Within rMS-RPBEl, Rb2MgHgF6 [Fm-3m] is found to have a V/N of 17.1 Å³/atom.
the Mg-Co-Sn compound Mg2Co2Sn [P4/mbm] was studied in TASK, where its density of states N(E) averaged over approximately EF ± 0.2 eV equals 0.740 states/eV per atom, its degree of spin polarisation around EF equals -57.43 % and its highest spin magnetic moment among all atomic sites equals 1.396 μ_B.